{"compound": "adsorbed magnesium cluster of 2 atoms on clean monoclinic HfO₂(1̄11)", "system": "lowest-energy structure found, unreacted with the surface", "method": "HSE06+D3(BJ)//r2SCAN+rVV10", "remark": "the same calculation in r2SCAN+rVV10 missed its lab check", "binding energy per atom relative to free atoms (positive = bound) [eV]": 0.99}
{"compound": "amorphous SiO₂ surface bearing 4.1 OH groups per nm²", "system": "reaction O-H* + SiH2(NEt2)2 → O-SiH2(NEt2)* + HNEt2 (first ligand exchange), A = 1.45 nm² per surface cell", "method": "HSE06-D3(BJ)//r2SCAN+rVV10", "remark": "r2SCAN+rVV10 missed its lab check on barriers; a higher saddle may lie on the way; one patch of a glass that a learned potential made; the by-product is still bonded", "barrier of the reverse reaction, largest rise from a local minimum to a saddle point [eV]": 0.21}